{"compound": "beta-trisilicon tetranitride", "system": "electron transport", "method": "HSE06 + spin-orbit coupling", "Seebeck coefficient at 300 K (doping 1e+18 per cm³) [μV/K]": -454, "Seebeck coefficient at 300 K (doping 1e+19 per cm³) [μV/K]": -260, "Seebeck coefficient at 300 K (doping 1e+20 per cm³) [μV/K]": -100, "Seebeck coefficient at 300 K (doping 1e+21 per cm³) [μV/K]": -65}
{"compound": "Ba4MgSi2N6", "space_group": "Fddd", "system": "electrons", "method": "HSE06 + spin-orbit coupling", "Seebeck coefficient at 900 K (doping 1e+18 per cm³) [μV/K]": -673, "Seebeck coefficient at 900 K (doping 1e+19 per cm³) [μV/K]": -474, "Seebeck coefficient at 900 K (doping 1e+20 per cm³) [μV/K]": -279, "Seebeck coefficient at 900 K (doping 1e+21 per cm³) [μV/K]": -104}
{"compound": "calcium orthoarsenate", "space_group": "R-3m, No. 166", "method": "r2SCAN meta-GGA", "remark": "has imaginary modes; without LO-TO splitting", "highest zone-center phonon frequency [cm-1]": 914}
{"compound": "Nb2NiSe2S4", "space_group": "C2/m", "system": "at 300 K", "method": "r²SCAN+rVV10", "lattice thermal conductivity within one 100 nm grain (a) [W/(m K)]": 1.1, "lattice thermal conductivity within one 100 nm grain (b) [W/(m K)]": 18, "lattice thermal conductivity within one 100 nm grain (c) [W/(m K)]": 4.8}
{"compound": "Cd3S4Zn", "space_group": "P-43m, No. 215", "system": "300 K", "method": "r2SCAN meta-GGA", "lattice thermal conductivity [W/(m K)]": 11, "isotopically pure lattice thermal conductivity [W/(m K)]": 11, "lattice thermal conductivity in 100 nm grains [W/(m K)]": 4.8, "lattice thermal diffusivity [mm²/s]": 6.6, "isochoric heat capacity [MJ/(m³ K)]": 1.61, "heat capacity weighted anharmonic linewidth percent of frequency": 0.79}
{"compound": "Lu5Y3O12", "space_group": "I212121", "method": "r2SCAN meta-GGA", "electronic permittivity": 3.82, "ionic permittivity": 8.97, "refractive index": 1.95, "birefringence": 0.002, "reflectance below the gap": 0.104, "electronic polarisability [Å³ per formula unit]": 33.0}
{"compound": "Ba3Nb6O26Si4", "space_group": "P-62m, No. 189", "system": "p-type carriers", "method": "r²SCAN + spin-orbit coupling", "remark": "The holes are so heavy that they may hop rather than move in bands, which the calculation assumes", "Seebeck coefficient at 300 K (doping 1e+18 per cm³) [μV/K]": 792, "Seebeck coefficient at 300 K (doping 1e+19 per cm³) [μV/K]": 594, "Seebeck coefficient at 300 K (doping 1e+20 per cm³) [μV/K]": 395, "Seebeck coefficient at 300 K (doping 1e+21 per cm³) [μV/K]": 194}
{"compound": "HgMgSe2", "space_group": "Pmn21, No. 31", "system": "p-type carriers", "method": "HSE06 + spin-orbit coupling", "highest power factor over relaxation time (300 K) [×10¹⁰ W/(m K² s)]": 8.7, "highest power factor over relaxation time (600 K) [×10¹⁰ W/(m K² s)]": 16, "highest power factor over relaxation time (900 K) [×10¹⁰ W/(m K² s)]": 24}
{"compound": "AlSb3Sr3", "space_group": "Cmce, No. 64", "method": "r²SCAN+rVV10", "vibrational free energy (50 K) [meV/atom]": 22, "vibrational free energy (100 K) [meV/atom]": 15, "vibrational free energy (200 K) [meV/atom]": -12, "vibrational free energy (298 K) [meV/atom]": -50, "vibrational free energy (600 K) [meV/atom]": -212, "vibrational free energy (1000 K) [meV/atom]": -486}
{"compound": "Y3Zn11", "space_group": "Immm, No. 71", "method": "r2SCAN meta-GGA", "superconducting temperature at other mu star (0.10) [K]": 0.97, "superconducting temperature at other mu star (0.16) [K]": 0.21}
{"compound": "Al2Cu2S3Se", "space_group": "C2, No. 5", "system": "600 K", "method": "r2SCAN meta-GGA", "frequency below which heat is carried (50%) [cm-1]": 35, "frequency below which heat is carried (90%) [cm-1]": 65}
{"compound": "Cs2Pd3S4", "space_group": "Fmmm, No. 69", "system": "300 K", "method": "r²SCAN+rVV10", "cubic forces at classical thermal displacements percent of harmonic": 20, "four phonon percent of heat carrying phonons scattering": 13, "tunnelling percent of conductivity": 2}